aqueous-phase hydrolysis of the Si-Ge linkage by water in the SiH(GeH₃)(SiH₃)-GeH₃ cluster representing SiGe, in neat water with 3 additional explicit waters, associative route / LC-ωPBE-D3(BJ)/SMD//B3LYP-D4 (remark: this method missed its lab check; no saddle was found, so a constrained structure stands in for it) / ΔG(isolated reactants → transition state 2) for cleavage of the Si–Ge bond at 25 °C: 137.0 kJ/mol
aqueous cleavage of the P-O bond of PO(OH)2-OPO(OH)2 (a cluster model of phosphosilicate glass) by HF with H3O⁺, 3 extra explicit H2O, [preassociated etchant] = 1 M, associative mechanism / LC-ωPBE-D3(BJ)/SMD//B3LYP-D4 (remark: this method missed its lab check; in ωB97M-V/SMD it lies below a neighboring minimum, so is no barrier from that side) / ΔG of TS2 vs. separated reactants (H transfer, 25 °C): 38.6 kJ/mol
the aqueous cleavage of the Si-O bond of Si(NH2)3-OSiH3 (a cluster model of silicon oxynitride) by H3PO4, 3 further explicit waters, etchant at 1 mol/L, associative path / ωB97M-V/SMD//B3LYP-D4 (remark: this method missed its lab check; in ωB97M-V/SMD it lies below a neighboring minimum, so is no barrier from that side) / ΔG‡ of TS2 (2 H transfers) measured from the separated reactants at 25 °C: 13.0 kJ/mol
aqueous cleavage of the B-O bond of [B(OH)F2-OSiH3]⁻ (a cluster model of borosilicate glass) by HF, dissociative route in 1 M etchant with 3 extra explicit solvent waters / ωB97M-V/C-PCM//B3LYP-D4 (remark: this method missed its lab check; no saddle was found, so a constrained structure stands in for it) / Gibbs energy at 25 °C of the second transition state, where the boron–fluorine bond forms, referenced to infinitely separated reactants: 73.7 kJ/mol
aqueous cleavage of the Si-N bond of Si(SiH3)(NH2)2-NHSiH3 (a cluster model of silicon-rich nitride) by F⁻, 1 M etchant, 3 more waters treated explicitly, associative channel / PBE0-D3(BJ)/SMD//B3LYP-D4 (remark: this method missed its lab check; in ωB97M-V/SMD it lies below a neighboring minimum, so is no barrier from that side) / ΔG of TS2 vs. separated reactants (H transfer, 25 °C): 61.6 kJ/mol
the aqueous oxidation of the Ge-Si bond of Ge(SiH3)(OH)2-SiH3 (a cluster model of SiGe) by HO2⁻, 1 further explicit water, etchant at 1 mol/L, multistep oxidation / PBE0-D3(BJ)/SMD//B3LYP-D4 (remark: this method missed its lab check; no saddle was found, so a constrained structure stands in for it; with so few waters the separated reactants lie too high, so the etchant seems too reactive) / ΔG(isolated reactants → transition state 2) for cleavage of the Ge–Si bond at 25 °C: 6.3 kJ/mol
the aqueous oxidation of the Si-H bond of Si(SiH3)2(OH)-H (a cluster model of silicon) by H2O2, 3 further explicit waters, etchant at 1 mol/L, multistep oxidation / ωB97M-V/SMD//B3LYP-D4 (remark: this method missed its lab check; probably too high, as this functional overestimates saddles with a long O-O bond) / Gibbs energy of the second transition state relative to the separated reactants (H-O forms, Si-H breaks, O-O breaks and 2 H transfers, 25 °C): 132.2 kJ/mol
hydrolytic cleavage of the gallium–phosphorus bond of the GaP model compound Ga(OH)₂(H₂O)-PH₂ by H₃O⁺ in aqueous acid, 2 extra explicit H2O, [etchant] = 1 M, hydrolysis pathway / r2SCAN-D4/SMD//B3LYP-D4 (remark: this method missed its lab check; in ωB97M-V/SMD it lies below a neighboring minimum, so is no barrier from that side; the vibrations don't confirm a saddle; includes the metal's uptake of water; the metal may hold too few waters) / ΔG(isolated reactants → transition state 2) for cleavage of the Ga–P bond at 25 °C: -10.7 kJ/mol
the aqueous cleavage of the Sn-O bond of Sn(OH)3-OZn(OH)(H2O)2 (a cluster model of an oxide of In, Ga, Zn or Sn, such as IGZO or ITO) by HF2⁻, 3 further explicit waters, etchant at 1 mol/L, a path on which the metal first binds the new group / ωB97M-V/SMD//B3LYP-D4 (remark: this method missed its lab check; in ωB97M-V/SMD it lies below a neighboring minimum, so is no barrier from that side; includes the metal's uptake of water; the metal may hold too few waters; forms with a further bridge, which can be much lower, were left out) / ΔG of TS2 vs. separated reactants (H transfer, 25 °C): -79.7 kJ/mol
H₃PO₄-mediated B–O bond scission in the B₂O₃ model cluster B(OH)₂-OB(OH)₂ in water, 1 M etchant, 3 more waters treated explicitly, associative channel / PBE0-D3(BJ)/SMD//B3LYP-D4 (remark: this method missed its lab check; in ωB97M-V/SMD it lies below a neighboring minimum, so is no barrier from that side) / ΔG of TS2 vs. separated reactants (H transfer, 25 °C): 38.0 kJ/mol
the aqueous cleavage of the Ge-Ge bond of GeH2(GeH3)-GeH3 (a cluster model of germanium) by water (helped by H3PO4), 3 further explicit waters, etchant at 1 mol/L, direct path with no adduct / ωB97M-V/SMD//B3LYP-D4 (remark: this method missed its lab check; in ωB97M-V/SMD it lies below a neighboring minimum, so is no barrier from that side) / ΔG of TS2 vs. separated reactants (H transfer, 25 °C): 157.7 kJ/mol
aqueous cleavage of the Si-O bond of Si(OH)3-OAl(OH)3⁻ (a cluster model of a silicate of Al) by OH⁻, 1 M etchant, 3 more waters treated explicitly, associative channel / ωB97M-V/SMD//B3LYP-D4 (remark: this method missed its lab check; in ωB97M-V/SMD it lies below a neighboring minimum, so is no barrier from that side; continuum solvation is poor at so high a charge; includes the metal's uptake of water; the metal may hold too few waters; forms with a further bridge, which can be much lower, were left out) / ΔG of TS2 vs. separated reactants (H transfer, 25 °C): 69.8 kJ/mol / Gibbs free energy of TS3 (Si-O bond cleavage) relative to the separated reactants at 25 °C: 74.1 kJ/mol